{"compound": "gaseous WF3", "system": "name: tungsten trifluoride", "method": "G0W0@ωB97X-D3(BJ)//ωB97X-D3(BJ)", "remark": "not checked against measurements; a ground state's spin is unsure", "binding energy of occupied level 7 (counted from the highest, with levels of like energy grouped) [eV]": 36.5}